DFT results

We ran r2SCAN+D3(BJ) on RbK₃SeSO₆ (P3m1, no. 156) and found that its CBM effective mass is 1.81 m₀.